First-principles data

Crystal; Case; Method; Cleavage energy [J/m2]
1T-CoSe2; nanosheet, 3 layers thick; LDA; 0.71